Simulation summary

| Formula | Case | Functional | Remark | Result |
|---|---|---|---|---|
| Si-O hydrolysis step in acidic wet etching of low-k OSG (modeled by the Si(CH$_{3}$)F$_{2}$-OSiH$_{3}$ cluster) with aqueous H$_{3}$O⁺ | 3 further explicit waters, etchant at 1 mol/L, an alternative to the lowest path found, associative path | LC-ωPBE-D3(BJ)/SMD//B3LYP-D4 | this method missed its lab check; probably too high, as the hydronium must stay beside the bond | Gibbs energy of activation at 25 °C taken as the largest increase from the reactants or any preceding minimum 96.8 kJ mol⁻¹ |
| H$_{2}$F$_{3}$⁻-mediated Si–N bond breaking in the Si(NH$_{2}$)$_{2}$(OH)-NH$_{2}$ cluster model of silicon nitride in water | 3 further explicit waters, etchant at 1 mol/L, an alternative to the lowest path found, associative path | LC-ωPBE-D3(BJ)/SMD//B3LYP-D4 | this method missed its lab check; ωB97M-V's Si-N barriers are far below those from measured etch rates | Gibbs energy of activation at 25 °C taken as the largest increase from the reactants or any preceding minimum 36.7 kJ mol⁻¹ |
| the aqueous cleavage of the Si-N bond of Si(NH2)3-NH2 (a cluster model of silicon nitride) by acid hydrolysis with H3O⁺ | 1 further explicit water, etchant at 1 mol/L, associative path | r2SCAN-D4/SMD//B3LYP-D4 | this method missed its lab check; with so few waters the barrier may be far off; ωB97M-V's Si-N barriers are far below those from measured etch rates | Gibbs energy of activation at 25 °C taken as the largest increase from the reactants or any preceding minimum 35.8 kJ mol⁻¹; log10 of the per-bond transition state theory rate in s⁻¹ at 25 °C in 1 M etchant 6.5 |
| Si-O bond breaking by H2O in the water-solvated Si(OSiH$_{3}$)(OH)$_{2}$-OSiH$_{3}$ cluster model of SiO$_{2}$ | 1 further explicit water, in pure water, associative path | ωB97M-V/C-PCM//B3LYP-D4 | this method missed its lab check | Gibbs energy of activation at 25 °C taken as the largest increase from the reactants or any preceding minimum 113.0 kJ mol⁻¹; log10 of the Eyring rate constant per bond (s⁻¹) in pure water at 25 °C -7.0 |
| the aqueous cleavage of the In-N bond of In(NH2)2(NH3)-NHIn(NH2)2(NH3) (a cluster model of InN) by OH⁻ | 3 further explicit waters, etchant at 1 mol/L, hydrolysis | ωB97M-V/SMD//B3LYP-D4 | this method missed its lab check; the metal has fewer neighbors than in many solids, so may react far more easily than its film; the metal may hold too few waters; ωB97M-V's barriers on metals are below measured ones; forms with a further bridge, which can be much lower, were left out | Gibbs energy of activation at 25 °C taken as the largest increase from the reactants or any preceding minimum 44.4 kJ mol⁻¹; log10 of the per-bond transition state theory rate in s⁻¹ at 25 °C in 1 M etchant 5.0 |
| the aqueous cleavage of the Si-O bond of Si(GeH3)3-OH (a cluster model of SiGe) by H3PO4 | 3 further explicit waters, etchant at 1 mol/L, direct path with no adduct | PBE0-D3(BJ)/SMD//B3LYP-D4 | this method missed its lab check | Gibbs energy of activation at 25 °C taken as the largest increase from the reactants or any preceding minimum 69.9 kJ mol⁻¹; log10 of the per-bond transition state theory rate in s⁻¹ at 25 °C in 1 M etchant 0.5 |
| Si(OH)$_{3}$–CH$_{3}$ + HF (aqueous Si–C cleavage, low-k organosilicate cluster model) | 1 further explicit water, etchant at 1 mol/L, associative path | ωB97M-V/SMD//B3LYP-D4 | this method missed its lab check | Gibbs energy of activation at 25 °C taken as the largest increase from the reactants or any preceding minimum 163.1 kJ mol⁻¹; log10 of the per-bond transition state theory rate in s⁻¹ at 25 °C in 1 M etchant -15.8; log k$_{2}$ (Eyring, per bond, k$_{2}$ in M⁻¹ s⁻¹, 25 °C, infinite dilution) -15.8 |
| aqueous-phase Si–N bond scission by H$_{3}$PO$_{4}$ + H$_{3}$O⁺ in the SiCN model cluster Si(CH$_{3}$)(NH$_{2}$)$_{2}$-NHSiH$_{3}$ | 3 further explicit waters, etchant at 1 mol/L, its parts already together, associative path | LC-ωPBE-D3(BJ)/SMD//B3LYP-D4 | this method missed its lab check; probably overstates the barrier, as another protonated group would leave first; ωB97M-V's Si-N barriers are far below those from measured etch rates | Gibbs energy of activation at 25 °C taken as the largest increase from the reactants or any preceding minimum 46.8 kJ mol⁻¹; log10 of the Eyring rate constant per bond (s⁻¹) at 25 °C and 1 M preassociated etchant 4.6 |
| Si–N bond cleavage in the silicon nitride cluster model Si(NH$_{2}$)$_{2}$(OH)-N(SiH$_{3}$)$_{2}$ by HF with H$_{3}$PO$_{4}$ in aqueous solution | 3 further explicit waters, etchant at 1 mol/L, its parts already together, associative path | PBE0-D3(BJ)/SMD//B3LYP-D4 | this method missed its lab check; probably overstates the barrier, as another protonated group would leave first; ωB97M-V's Si-N barriers are far below those from measured etch rates | Gibbs energy of activation at 25 °C taken as the largest increase from the reactants or any preceding minimum 47.9 kJ mol⁻¹; log10 of the Eyring rate constant per bond (s⁻¹) at 25 °C and 1 M preassociated etchant 4.4 |
| Ta–O bond cleavage in TaO(OH)$_{2}$-OTaO(OH)$_{2}$ (a cluster model of Ta$_{2}$O$_{5}$) by H$_{3}$PO$_{4}$ in aqueous solution | no further explicit waters, etchant at 1 mol/L, an alternative to the lowest path found, a path on which the metal first binds the new group | r2SCAN-D4/SMD//B3LYP-D4 | this method missed its lab check; the metal has fewer neighbors than in many solids, so may react far more easily than its film; the metal may hold too few waters; ωB97M-V's barriers on metals are below measured ones; forms with a further bridge, which can be much lower, were left out | Gibbs energy of activation at 25 °C taken as the largest increase from the reactants or any preceding minimum 76.0 kJ mol⁻¹ |
| attack by H$_{2}$O$_{2}$, with retention of its O–O bond, that ruptures the Ge–O bond of a GeH(SiH$_{3}$)$_{2}$-OH cluster representing SiGe in aqueous medium | 3 further explicit waters, etchant at 1 mol/L, direct path with no adduct | ωB97M-V/SMD//B3LYP-D4 | this method missed its lab check | Gibbs energy of activation at 25 °C taken as the largest increase from the reactants or any preceding minimum 87.7 kJ mol⁻¹; log10 of the per-bond transition state theory rate in s⁻¹ at 25 °C in 1 M etchant -2.6; log k$_{2}$ (Eyring, per bond, k$_{2}$ in M⁻¹ s⁻¹, 25 °C, infinite dilution) -2.6 |
| Si-Si bond-breaking attack of OH⁻(aq) on the SiH(SiH$_{3}$)$_{2}$-SiH$_{3}$ cluster model of silicon | 4 further explicit waters, etchant at 1 mol/L, associative path | ωB97M-V/C-PCM//B3LYP-D4 | this method missed its lab check | Gibbs energy of activation at 25 °C taken as the largest increase from the reactants or any preceding minimum 54.8 kJ mol⁻¹; log10 of the per-bond transition state theory rate in s⁻¹ at 25 °C in 1 M etchant 3.2 |
| cleavage of the Si–N bond in the silicon nitride model cluster Si(NHSiH$_{3}$)(OH)$_{2}$-NHSiH$_{3}$ by aqueous HF$_{2}$⁻ in the presence of NH$_{4}$⁺ | 3 further explicit waters, etchant at 1 mol/L, its parts already together, associative path | PBE0-D3(BJ)/SMD//B3LYP-D4 | this method missed its lab check; ωB97M-V's Si-N barriers are far below those from measured etch rates | Gibbs energy of activation at 25 °C taken as the largest increase from the reactants or any preceding minimum 50.9 kJ mol⁻¹; log10 of the Eyring rate constant per bond (s⁻¹) at 25 °C and 1 M preassociated etchant 3.9 |
| aqueous oxidation of the Si-P bond of SiH2(OH)-PH2 (a cluster model of phosphorus-doped silicon) by ClO⁻ | 3 further explicit waters, etchant at 1 mol/L, multistep oxidation | DLPNO-CCSD(T)/CBS//B3LYP-D4 plus ωB97M-V/SMD solvation | this method missed its lab check; only the oxidant's O transfer was searched, and its Cl transfer may be much faster | Gibbs energy of activation at 25 °C taken as the largest increase from the reactants or any preceding minimum 43.1 kJ mol⁻¹; log10 of the per-bond transition state theory rate in s⁻¹ at 25 °C in 1 M etchant 5.2 |
| the aqueous cleavage of the Ga-P bond of Ga(OH)2(H2O)-PH2 (a cluster model of GaP) by H3PO4 | 1 further explicit water, etchant at 1 mol/L, a path on which the metal first binds the new group | ωB97M-V/SMD//B3LYP-D4 | this method missed its lab check; the metal has fewer neighbors than in many solids, so may react far more easily than its film; the metal may hold too few waters; ωB97M-V's barriers on metals are below measured ones | Gibbs energy of activation at 25 °C taken as the largest increase from the reactants or any preceding minimum 63.5 kJ mol⁻¹; log10 of the per-bond transition state theory rate in s⁻¹ at 25 °C in 1 M etchant 1.7 |
| acid hydrolysis of the Si–O bond in SiF$_{3}$-OTi(OH)$_{3}$ (titanium silicate cluster model) with H$_{3}$O⁺ in aqueous solution | 3 further explicit waters, etchant at 1 mol/L, associative path | LC-ωPBE-D3(BJ)/SMD//B3LYP-D4 | this method missed its lab check; the metal has fewer neighbors than in many solids, so may react far more easily than its film; the metal may hold too few waters; forms with a further bridge, which can be much lower, were left out | Gibbs energy of activation at 25 °C taken as the largest increase from the reactants or any preceding minimum 37.4 kJ mol⁻¹; log10 of the per-bond transition state theory rate in s⁻¹ at 25 °C in 1 M etchant 6.2 |
| reaction in which H$_{2}$SO$_{5}$ in water oxidizes the silicon–germanium bond of the SiGe model cluster Si(GeH$_{3}$)(OH)$_{2}$-GeH$_{3}$ | 3 further explicit waters, etchant at 1 mol/L, its parts already together, multistep oxidation | ωB97M-V/SMD//B3LYP-D4 | this method missed its lab check; ωB97M-V's barriers for Ge and SiGe are far above those from measured etch rates | Gibbs energy of activation at 25 °C taken as the largest increase from the reactants or any preceding minimum 78.9 kJ mol⁻¹; log10 of the Eyring rate constant per bond (s⁻¹) at 25 °C and 1 M preassociated etchant -1.0 |
| Si–O bond cleavage in Si(OH)F$_{2}$-OSiH$_{3}$ (a cluster model of SiO$_{2}$) by HF in aqueous solution | 1 further explicit water, etchant at 1 mol/L, associative path | ωB97M-V/C-PCM//B3LYP-D4 | this method missed its lab check | Gibbs energy of activation at 25 °C taken as the largest increase from the reactants or any preceding minimum 61.3 kJ mol⁻¹; log10 of the per-bond transition state theory rate in s⁻¹ at 25 °C in 1 M etchant 2.1 |
| reaction of Si(NH$_{2}$)$_{2}$(OH)-N(SiH$_{3}$)$_{2}$ (Si3N4 cluster model) with two HF in water to break the Si–N bond | 3 further explicit waters, etchant at 1 mol/L, its parts already together, an alternative to the lowest path found, associative path | r2SCAN-D4/SMD//B3LYP-D4 | this method missed its lab check; the vibrations don't confirm a saddle; ωB97M-V's Si-N barriers are far below those from measured etch rates | Gibbs energy of activation at 25 °C taken as the largest increase from the reactants or any preceding minimum 84.5 kJ mol⁻¹ |
| F⁻-induced W–O bond scission in the WO$_{3}$ model cluster WO$_{2}$(OH)-OWO$_{2}$OH in water | 4 further explicit waters, etchant at 1 mol/L, a path on which the metal first binds the new group | LC-ωPBE-D3(BJ)/SMD//B3LYP-D4 | this method missed its lab check; the metal has fewer neighbors than in many solids, so may react far more easily than its film; the metal may hold too few waters; ωB97M-V's barriers on metals are below measured ones; forms with a further bridge, which can be much lower, were left out | Gibbs energy of activation at 25 °C taken as the largest increase from the reactants or any preceding minimum 39.7 kJ mol⁻¹; log10 of the per-bond transition state theory rate in s⁻¹ at 25 °C in 1 M etchant 5.8 |
| aqueous cleavage of the Si-N bond of Si(OPO(OH)2)(OH)2-NHSiH3 (a cluster model of nitride in phosphoric acid) by H3PO4 with H3O⁺ | 3 further explicit waters, etchant at 1 mol/L, its parts already together, an alternative to the lowest path found, associative path | r2SCAN-D4/SMD//B3LYP-D4 | this method missed its lab check; ωB97M-V's Si-N barriers are far below those from measured etch rates | Gibbs energy of activation at 25 °C taken as the largest increase from the reactants or any preceding minimum 30.2 kJ mol⁻¹ |
| H$_{3}$PO$_{4}$ etching step on Si(OH)$_{2}$-O in the Si(OH)$_{2}$O(SiH$_{2}$O)$_{3}$ ring model of SiO$_{2}$, cleaving its Si-O bond in water | 3 further explicit waters, etchant at 1 mol/L, an alternative to the lowest path found, associative path | LC-ωPBE-D3(BJ)/SMD//B3LYP-D4 | this method missed its lab check | Gibbs energy of activation at 25 °C taken as the largest increase from the reactants or any preceding minimum 72.1 kJ mol⁻¹ |
| aqueous Si-C hydrolysis of low-k OSG (cluster model Si(OH)$_{3}$-CH$_{3}$) | 2 further explicit waters, in pure water, direct path with no adduct | r2SCAN-D4/SMD//B3LYP-D4 | this method missed its lab check | Gibbs energy of activation at 25 °C taken as the largest increase from the reactants or any preceding minimum 192.0 kJ mol⁻¹; log10 of the Eyring rate constant per bond (s⁻¹) in pure water at 25 °C -20.8 |
| aqueous cleavage of the Ge-Ge bond of GeH3-GeH3 (a cluster model of germanium) by water (helped by H3PO4) | 3 further explicit waters, etchant at 1 mol/L, direct path with no adduct | ωB97M-V/SMD//B3LYP-D4 | this method missed its lab check; ωB97M-V's barriers for Ge and SiGe are far above those from measured etch rates | Gibbs energy of activation at 25 °C taken as the largest increase from the reactants or any preceding minimum 177.1 kJ mol⁻¹; log10 of the per-bond transition state theory rate in s⁻¹ at 25 °C in 1 M etchant -18.2; log k$_{2}$ (Eyring, per bond, k$_{2}$ in M⁻¹ s⁻¹, 25 °C, infinite dilution) -18.2 |
| the aqueous cleavage of the In-O bond of In(OH)2(H2O)-OIn(OH)2(H2O) (a cluster model of In2O3) by two HF | 3 further explicit waters, etchant at 1 mol/L, its parts already together, an alternative to the lowest path found, a path on which the metal first binds the new group | PBE0-D3(BJ)/SMD//B3LYP-D4 | this method missed its lab check; the metal has fewer neighbors than in many solids, so may react far more easily than its film; the metal may hold too few waters; ωB97M-V's barriers on metals are below measured ones; forms with a further bridge, which can be much lower, were left out | Gibbs energy of activation at 25 °C taken as the largest increase from the reactants or any preceding minimum 47.6 kJ mol⁻¹ |
| F⁻-induced Ge–Si bond scission in the SiGe model cluster GeH$_{2}$(SiH$_{3}$)-SiH$_{3}$ in water | 1 further explicit water, etchant at 1 mol/L, direct path with no adduct | PBE0-D3(BJ)/SMD//B3LYP-D4 | this method missed its lab check; with so few waters the barrier may be far off; ωB97M-V's barriers for Ge and SiGe are far above those from measured etch rates | Gibbs energy of activation at 25 °C taken as the largest increase from the reactants or any preceding minimum 137.2 kJ mol⁻¹; log10 of the per-bond transition state theory rate in s⁻¹ at 25 °C in 1 M etchant -11.2 |
| the aqueous cleavage of the Si-H bond of SiF3-H by HF2⁻ with NH4⁺ | 3 further explicit waters, etchant at 1 mol/L, its parts already together, an alternative to the lowest path found, associative path | ωB97M-V/C-PCM//B3LYP-D4 | this method missed its lab check; rough, as a constrained structure stands in for a saddle | Gibbs energy of activation at 25 °C taken as the largest increase from the reactants or any preceding minimum 34.1 kJ mol⁻¹ |
| the aqueous cleavage of the Si-N bond of Si(NH2)2F-N(SiH3)2 (a cluster model of silicon nitride) by water (helped by NH3) | 3 further explicit waters, etchant at 1 mol/L, an alternative to the lowest path found, associative path | LC-ωPBE-D3(BJ)/SMD//B3LYP-D4 | this method missed its lab check; ωB97M-V's Si-N barriers are far below those from measured etch rates | Gibbs energy of activation at 25 °C taken as the largest increase from the reactants or any preceding minimum 80.8 kJ mol⁻¹ |
| Si–Si bond-breaking reaction of F⁻ with Si(OH)$_{3}$-Si(SiH$_{3}$)$_{2}$GeH$_{3}$, a cluster model for SiGe, in water | 3 further explicit waters, etchant at 1 mol/L, associative path | r2SCAN-D4/SMD//B3LYP-D4 | this method missed its lab check | Gibbs energy of activation at 25 °C taken as the largest increase from the reactants or any preceding minimum 36.7 kJ mol⁻¹; log10 of the per-bond transition state theory rate in s⁻¹ at 25 °C in 1 M etchant 6.4 |
| the aqueous oxidation of the Si-Ge bond of SiH2-Ge on an edge of a ten-atom cage cut from silicon and capped with H, as on a (100) face, with Si elsewhere (a cluster model of SiGe) by peracetic acid | 3 further explicit waters, etchant at 1 mol/L, an alternative to the lowest path found, multistep oxidation | ωB97M-V/C-PCM//B3LYP-D4 | this method missed its lab check; ωB97M-V's barriers for Ge and SiGe are far above those from measured etch rates | Gibbs energy of activation at 25 °C taken as the largest increase from the reactants or any preceding minimum 133.1 kJ mol⁻¹ |
| Si–N bond cleavage in the silicon nitride cluster model Si(OH)$_{3}$-NH$_{2}$ by F⁻ with NH$_{4}$⁺ in aqueous solution | 3 further explicit waters, etchant at 1 mol/L, its parts already together, a second alternative to the lowest path found, associative path | r2SCAN-D4/SMD//B3LYP-D4 | this method missed its lab check; ωB97M-V's Si-N barriers are far below those from measured etch rates | Gibbs energy of activation at 25 °C taken as the largest increase from the reactants or any preceding minimum 30.8 kJ mol⁻¹ |
| Cl⁻-induced W–O bond scission in the WO$_{3}$ model cluster WO$_{2}$(OH)-OWO$_{2}$OH in water | 3 further explicit waters, etchant at 1 mol/L, an alternative to the lowest path found, a path on which the metal first binds the new group | PBE0-D3(BJ)/SMD//B3LYP-D4 | this method missed its lab check; the metal has fewer neighbors than in many solids, so may react far more easily than its film; the metal may hold too few waters; ωB97M-V's barriers on metals are below measured ones; forms with a further bridge, which can be much lower, were left out | Gibbs energy of activation at 25 °C taken as the largest increase from the reactants or any preceding minimum 49.8 kJ mol⁻¹ |